DFT results

Q: What does revPBE give for vacancy-ordered double perovskite cesium tin(IV) bromide (space group Fm-3m, No. 225) (remark: doubtful)?
A: The hole mass (harmonic mean over directions) is 2.249 m_e.

Task: estimate the PBEsol result for GeSiN2O (space group Cc) (+3% biaxial strain in the (010) plane).
Answer: hole mass (harmonic mean over directions) 3.175 m_e and mean in-plane stress, positive in tension 8.015 GPa

Task: estimate the PBE result for Mg2InGaO5 (space group P63/mmc, No. 194) (remark: doubtful).
Answer: hole mass (harmonic mean over directions) 2.371 m_e

Q: What does PBE give for ordered Cs0.5Na0.5F (space group R-3m, No. 166) (+1.5% equibiaxial strain in (0001), other strain components zero) (remark: doubtful)?
A: The hole mass (harmonic mean over directions) is 2.362 m_e.

Task: estimate the PBEsol result for IGZO (space group R3m, No. 160) (remark: doubtful).
Answer: hole mass (harmonic mean over directions) 1.020 m_e

Q: What does optB88-vdW give for ordered AlSe0.75S0.25 (space group P3m1, No. 156)?
A: The hole mass (harmonic mean over directions) is 0.454 m_e.

Task: estimate the LDA result for K3RbSeTe4 (space group Imm2, No. 44) (remark: doubtful).
Answer: hole mass (harmonic mean over directions) 4.169 m_e

Task: estimate the PBEsol result for SnGeSiN4 (space group Cm).
Answer: hole mass (harmonic mean over directions) 0.648 m_e

Q: What does PBEsol give for ordered Mg0.5Hg0.5Se (space group P-4m2, No. 115)?
A: The hole mass (harmonic mean over directions) is 0.170 m_e.

Task: estimate the PBE result for BaBPF10 (space group P-62m, No. 189) (remark: doubtful).
Answer: hole mass (harmonic mean over directions) 7.382 m_e

Q: What does BLYP give for ordered Zr0.5Hf0.5SiO4 (space group Imm2, No. 44)?
A: The hole mass (harmonic mean over directions) is 1.775 m_e.

Q: What does LDA give for ordered ZnS0.5Se0.5 (space group P3m1, No. 156)?
A: The hole mass (harmonic mean over directions) is 0.335 m_e.

Q: What does PBEsol give for CdZn2S2Se (space group P3m1, No. 156)?
A: The hole mass (harmonic mean over directions) is 0.297 m_e.

Task: estimate the r2SCAN+D3(BJ) result for alpha-Bi2SeO5 (biaxially strained by -3% in the (100) plane).
Answer: hole mass (harmonic mean over directions) 1.890 m_e, energy relative to the unstrained cell 10.90 meV/atom and mean in-plane stress, positive in tension -3.496 GPa

Task: estimate the PBE+D3(BJ) result for zirconium(IV) sulfide (space group P-3m1, No. 164) (biaxially strained by -1.5% in the (0001) plane).
Answer: hole mass (harmonic mean over directions) 0.596 m_e, energy relative to the unstrained cell 5.241 meV/atom and mean in-plane stress, positive in tension -2.549 GPa

Q: What does PBEsol give for BiInGa2O6 (space group R3, No. 146)?
A: The hole mass (harmonic mean over directions) is 1.801 m_e.

Q: What does PBE give for GaAlN2 (space group P3m1) (+2.4% biaxial strain in the (0001) plane)?
A: The hole mass (harmonic mean over directions) is 0.593 m_e, the energy relative to the unstrained cell is 16.01 meV/atom and the mean in-plane stress, positive in tension is 9.293 GPa.

Task: estimate the optB88-vdW result for an isolated sheet of ordered InSe0.5S0.5 (biaxially strained in plane by +1.5%).
Answer: hole mass (harmonic mean over directions) 3.205 m_e

Q: What does GLLB-SC give for WMoS2Se2 (space group P3m1) (at 2 GPa)?
A: The hole mass (harmonic mean over directions) is 0.760 m_e.

Task: estimate the PBEsol result for Hf4CoIr3Sb4 (space group P-43m).
Answer: hole mass (harmonic mean over directions) 0.352 m_e, shear modulus (Hill average) 78.95 GPa, Young's modulus (Hill average) 204.5 GPa, elastic constant C11 268.8 GPa and elastic constant C12 115.4 GPa

Task: estimate the PW91 result for MoSeTe (space group R3m, No. 160) (+3% shear, axes [1-100] and [0001]).
Answer: hole mass (harmonic mean over directions) 1.031 m_e

Q: What does PBEsol give for ordered MgSn0.25Ge0.25Si0.5N2 (space group P1, No. 1) (uniaxially strained by +2% along [001], zero transverse strain)?
A: The hole mass (harmonic mean over directions) is 1.676 m_e, the energy relative to the unstrained cell is 3.708 meV/atom and the uniaxial stress, positive in tension is 4.991 GPa.

Q: What does PBE give for ScNbO4 (space group Cmmm) (-1.2% biaxial strain in the (010) plane)?
A: The hole mass (harmonic mean over directions) is 2.200 m_e, the energy relative to the unstrained cell is 6.389 meV/atom and the mean in-plane stress, positive in tension is -7.030 GPa.

Task: estimate the PBE result for wittichenite (Cu3BiS3).
Answer: hole mass (harmonic mean over directions) 0.742 m_e

Task: estimate the LDA result for cadmium titanium oxide (space group Imma, No. 74).
Answer: hole mass (harmonic mean over directions) 1.693 m_e

Q: What does PBEsol give for YSc3Al2N6 (space group C2, No. 5) (biaxially strained by +1% in the (001) plane)?
A: The hole mass (harmonic mean over directions) is 0.396 m_e.

Task: estimate the PBEsol result for an isolated sheet of Ga6TeSe2S3 (-0.8% uniaxial strain along the shortest lattice vector).
Answer: hole mass (harmonic mean over directions) 0.243 m_e, energy relative to the unstrained cell 0.481 meV/atom and uniaxial stress, positive in tension -0.554 N/m

Task: estimate the PBEsol result for cubic indium(III) phosphide (space group F-43m, No. 216) (+1% [111] uniaxial strain).
Answer: hole mass (harmonic mean over directions) 0.108 m_e, energy relative to the unstrained cell 0.834 meV/atom and uniaxial stress, positive in tension 1.071 GPa
Experimentally, unstrained InP (F-43m) has a hole mass of 0.56 m_e (300 K).

Task: estimate the PBE result for ordered SrZr0.5Ti0.5O3 (space group I4/m, No. 87) (biaxially strained by -3% in the (110) plane) (remark: doubtful).
Answer: hole mass (harmonic mean over directions) 2.190 m_e

Q: What does PBE give for cadmium metastannate (space group R3c, No. 161)?
A: The hole mass (harmonic mean over directions) is 2.231 m_e.

Task: estimate the mBJ result for GeSi2O6 (space group C2, No. 5) (biaxially strained by -1% in the (001) plane) (remark: doubtful).
Answer: hole mass (harmonic mean over directions) 4.195 m_e

Q: What does PBE+D4 give for 2H-gallium(III) phosphide (biaxially strained by -1% in the (0001) plane)?
A: The hole mass (harmonic mean over directions) is 0.273 m_e, the energy relative to the unstrained cell is 2.781 meV/atom and the mean in-plane stress, positive in tension is -2.107 GPa.
Experimentally, unstrained GaP (F-43m) has a hole mass of 0.5 m_e (mean value).